First-principles data

r2SCAN ΔSCF on r2SCAN+rVV10 geometries gives a surface O atom (bonded to Zn, and to C of the adsorbate; accepting an H bond from O; 0.6 Å above the adsorbate-free surface's top heavy atom) beside intact adsorbed CO2 on hydroxylated wurtzite ZnO(0001), with 5.6 bridging OH per nm² (coverage 0.92 per nm²) (remark: the slab has an unscreened polarization field; the slab's own field lowers the top's lines by roughly 0.2 eV against the substrate's; a bond of the surface opens) a core-level O 1s binding energy (from the vacuum level of the adsorbate-free surface, calibrated to one measured line) of 534.61 eV, a core-level O 1s binding-energy shift (relative to the substrate's own line) of 1.34 eV and an initial-state part of the O 1s shift (relative to the substrate's own line) of 0.18 eV. r2SCAN+rVV10 gives the ligand transfer Cl* + HI → I* + HCl, which hands I to a top La atom (originally bonded to 8 Cl) on LaCl₃(101̄0) (1.96 nm² cell) (remark: the saddle covers only part of the step; the saddle may be that of another motion) a zero-point correction to the activation barrier (from the adsorbed state) of -0.03 eV and a zero-point correction to the transition-state energy (relative to the separated reactants) of 0.00 eV. RPBE on rescaled r2SCAN geometries predicts that the B-H interstitial pair in cubic Mo (molybdenum) (Im3̄m, no. 229) (108-site supercell, 3.88 Å apart, sharing no host neighbours, B beside 6 Mo, H beside 4 Mo) (remark: not checked against measurements) has a binding energy (positive if they attract) of 0.065 eV. hybrid DFT (HSE06) gives the Fe–Au complex (Feᵢ–Au_Si) in diamond cubic silicon (charge +1, spin 1, about Cs symmetry, nucleus: Si with 3 Si at 2.36 to 2.38 Å, 1 Au at 2.49 Å and 1 Fe at 2.57 Å, 2.57 Å from the atom with the most spin, mean of 2 alike) (remark: may be spin-contaminated) a net spin on the atom (in its Voronoi cell) of -0.077 electrons, a net s spin on the atom (in its PAW sphere) of -0.004 electrons, a net p spin on the atom (in its PAW sphere) of -0.029 electrons and a net d spin on the atom (in its PAW sphere) of -0.001 electrons.